NbMo2Pt4Al4 (Cm), neutral Mo vacancy (next to 6 Al and 6 Pt), 33-atom cell, from the pure elements; DFT-PBEsol; formation energy E<sub>f</sub> 0.6 eV
intermetallic Ba<sub>2</sub>SrZn<sub>2</sub>Ga<sub>2</sub> (R-3m), neutral Ba vacancy defect (VBa), 28-atom cell, μ<sub>i</sub> = μ<sub>i</sub>(pure element); r²SCAN+rVV10; formation energy E<sub>f</sub> 2.1 eV
Ba<sub>2</sub>CdSe<sub>2</sub>F<sub>2</sub> (P-4m2), neutral native Ba interstitial (Ba<sub>i</sub>), 28-atom cell, μ<sub>i</sub> = μ<sub>i</sub>(pure element); DFT-HSE06 (remark: doubtful: it includes the strain energy of another functional's geometry); formation energy E<sub>f</sub> 0.3 eV
intermetallic LaAg<sub>6</sub>Al<sub>2</sub> (P4/mmm), neutral La vacancy defect (VLa), 36-atom cell, μ<sub>i</sub> = μ<sub>i</sub>(pure element); OFR2 (remark: doubtful: it includes the strain energy of another functional's geometry); formation energy E<sub>f</sub> 4.2 eV
intermetallic Ta<sub>5</sub>NbW<sub>3</sub>Ru<sub>3</sub> (Pm), neutral W vacancy defect (VW) (site 3 of 3), 24-atom cell, μ<sub>i</sub> = μ<sub>i</sub>(pure element); DFT-r2SCAN; formation energy E<sub>f</sub> 2.6 eV
ordered In<sub>0.875</sub>Ga<sub>0.125</sub>P<sub>0.875</sub>As<sub>0.125</sub> (Pm), neutral In vacancy defect (VIn) (site 4 of 7), 32-atom cell, μ<sub>i</sub> = μ<sub>i</sub>(pure element); DFT (LDA) (remark: doubtful: it includes the strain energy of another functional's geometry); formation energy E<sub>f</sub> 3.8 eV
vanadium hafnium niobium oxide (VHf<sub>2</sub>NbO<sub>8</sub>) (Cmm2), neutral O vacancy defect (Va<sub>O</sub>) (site 2 of 4), 24-atom cell, μ<sub>i</sub> = μ<sub>i</sub>(pure element); DFT-PBEsol; formation energy E<sub>f</sub> 6.0 eV
titanium molybdenum silicide (Ti<sub>4</sub>MoSi<sub>3</sub>) (Cmmm), neutral H interstitial defect (H<sub>i</sub>), 32-atom cell, μ<sub>i</sub> = μ<sub>i</sub>(pure element); optPBE-vdW (remark: doubtful: it includes the strain energy of another functional's geometry); formation energy E<sub>f</sub> -0.2 eV
In2Ga5As6Sb (R3m), neutral O interstitial, 42-atom cell, from the pure elements; DFT-HSE06 (remark: doubtful: it includes the strain energy of another functional's geometry); formation energy E<sub>f</sub> -0.7 eV
cubic cesium cadmium trichloride (Pm-3m), neutral Cd vacancy defect (VCd), 40-atom cell, μ<sub>i</sub> = μ<sub>i</sub>(pure element); DFT (LDA) (remark: doubtful: it includes the strain energy of another functional's geometry); formation energy E<sub>f</sub> 4.5 eV
ScRhCu2 (P4/mmm), neutral Rh vacancy, 32-atom cell, from the pure elements; DFT-HSE06 (remark: doubtful: it includes the strain energy of another functional's geometry); formation energy E<sub>f</sub> 2.7 eV
Cd6S5Se (Pmmm), neutral Cd vacancy (site 3 of 4), 24-atom cell, from the pure elements; DFT-r2SCAN; formation energy E<sub>f</sub> 3.1 eV
CaH<sub>2</sub>CdO<sub>2</sub>Cl<sub>2</sub> (P3m1), neutral Ca antisite on the Cd site (CaCd), 32-atom cell, μ<sub>i</sub> = μ<sub>i</sub>(pure element); DFT (LDA) (remark: doubtful: it includes the strain energy of another functional's geometry); formation energy E<sub>f</sub> -4.6 eV
ordered WSe<sub>0.5</sub>Te<sub>1.5</sub> (P-6m2), neutral Se vacancy defect (VSe), 48-atom cell, μ<sub>i</sub> = μ<sub>i</sub>(pure element); rev-vdW-DF2 (remark: doubtful: it includes the strain energy of another functional's geometry); formation energy E<sub>f</sub> 3.8 eV
YAgSSe (Cmm2), neutral S antisite on the Se site (SSe), 32-atom cell, μ<sub>i</sub> = μ<sub>i</sub>(pure element); TM (remark: doubtful: it includes the strain energy of another functional's geometry); formation energy E<sub>f</sub> -0.3 eV
strontium tin germanide (Sr<sub>2</sub>SnGe<sub>2</sub>) (P4/mbm), neutral Ge vacancy defect (VGe), 30-atom cell, μ<sub>i</sub> = μ<sub>i</sub>(pure element); DFT-HSE06 (remark: doubtful: it includes the strain energy of another functional's geometry); formation energy E<sub>f</sub> 0.5 eV